Calculated properties

Ru2PtAgAl6 [Amm2] was studied in r2SCAN, where its volume equals 14.3 Å³ per atom. Within r2SCAN, BaAuO2 [Cmmm] (remark: doubtful: two programs disagree under PBEsol) is found to have a volume of 17.8 Å³ per atom. Within PBEsol, Zn2Si2P3Sb [C2] is found to have a hole mass (harmonic mean over directions) of 0.211 m_e. Zn3MgHg2S6 [Pm] was studied in PBEsol, where its hole mass (harmonic mean over directions) equals 0.336 m_e. SnZr2Se6 [C2/m] was studied in r2SCAN+rVV10, where its formation energy equals -1.16 eV per atom. MgTaCo2 [Fm-3m] (on the lattice of MgTaIr2) was studied in SCAN, where its net magnetic moment equals 0.50 μB per atom. SnZnAg2S4 [I-42m] (at a pressure of 1.5 GPa) was studied in HSE06, where its volume equals 22.6 Å³ per atom. Ta3Sb2 [R-3m] was studied in r2SCAN, where its volume equals 21.2 Å³ per atom. Within TASK, BiSbSe4 [P-1] is found to have a calculated band gap of 1.42 eV. Within PBEsol, PdRhLaSbAs [P4/nmm] ((001) plane strained biaxially by -4.5%) (remark: doubtful) is found to have a density of states within about 0.2 eV of the Fermi level of 0.450 states/eV per atom. C6H4BrNO2 [P1] (at a pressure of 2 GPa) was studied in HSE06+D3(BJ), where its calculated smallest direct gap equals 4.142 eV and its hole mass (harmonic mean over directions) equals 2.036 m_e. Within HSE06, Ga2Sr2Se5 [Ima2] is found to have a calculated band gap of 0.89 eV. Within LAK, Pd3Cr [I4/mmm] (at a pressure of 2.5 GPa) is found to have a net magnetic moment of 0.85 μB per atom. Sn2Mg2PAs3 [Cc] was studied in MACE-MPA-0 (machine-learned potential), where its shear modulus (Hill average) equals 14.00 GPa, its Young's modulus (Hill average) equals 38.36 GPa, its highest zone-centre vibration of the computed cell equals 342.3 cm⁻¹, its energy relative to the C2 order equals 26.09 meV/atom, its Poisson's ratio (Hill average) equals 0.370 and its longitudinal speed of sound in a polycrystal equals 4.080 km/s. Au4MnTe4 [I-42m] was studied in PBEsol, where its formation energy equals 0.02 eV per atom. Within r2SCAN, InAlNAs [Pmm2] is found to have a volume of 18.2 Å³ per atom. Within r2SCAN-L, Ni8Pt3Fe [P2/m] is found to have a net magnetic moment of 0.81 μB per atom. LiCa [Pm-3m] was studied in mBEEF, where its volume equals 31.6 Å³ per atom. GaPt2Pu2 [P4/mbm] was studied in r2SCAN (remark: not the ground state), where its net magnetic moment equals 2.03 μB per atom. NiV11 [Immm] was studied in optB88-vdW, where its density of states within about 0.4 eV of the Fermi level equals 1.253 states/eV per atom. Within vdW-DF3-opt1, C20H8N2S4 [P21/c] is found to have a calculated smallest direct gap of 1.947 eV. ZrMgO3 [Amm2] was studied in PBEsol, where its density equals 3.868 g/cm³, its mean distance to the nearest neighbour equals 1.948 Å, its lattice constant a equals 3.850 Å, its lattice constant b equals 5.649 Å, its lattice constant c equals 6.456 Å and its mean distance from the Mg site to its 5 nearest neighbours equals 2.236 Å. Within MACE-MPA-0 (machine-learned potential), CoNi2Cu3Al6 [Pm] is found to have a formation energy of -0.42 eV per atom. Within PBEsol, OsCsF6 [R-3m] (uniaxial strain ∥ [1-100]: +1%, transverse dimensions constant) (remark: doubtful: two programs disagree under PBEsol) is found to have a hole mass (harmonic mean over directions) of 9.137 m_e. BeSe2 [Pnnm] was studied in HSE06, where its density equals 5.284 g/cm³, its mean distance to the nearest neighbour equals 2.383 Å, its lattice constant a equals 4.866 Å, its lattice constant b equals 5.883 Å, its lattice constant c equals 3.665 Å and its mean distance from the Be site to its 6 nearest neighbours equals 2.452 Å. Within SevenNet-l3i5 (machine-learned potential), AlAu3Mg4 [R-3m] is found to have a lowest optical phonon at the zone centre (negative if imaginary) of 29.46 cm⁻¹. Within GAM, CuPt5Co4 [P4/mmm] ((001) in-plane biaxial strain of +3%, no out-of-plane cell relaxation) is found to have a net magnetic moment of 1.04 μB per atom. HfRu3C [Pm-3m] was studied in BLYP, where its calculated band gap equals 0.00 eV. SnRhTe [P21/c] (at a pressure of 0.5 GPa) was studied in PET-OMat-S (machine-learned potential), where its volume equals 22.9 Å³ per atom. MgS [R3m] was studied in HSE06, where its calculated band gap equals 4.52 eV. Ni7VGe2 [I4/mmm] (at a pressure of 2 GPa) was studied in SevenNet-0 (machine-learned potential), where its volume equals 12.6 Å³ per atom. Within G0W0+BSE, Kr [Im-3m] is found to have an extinction coefficient at 193 nm of 0.000.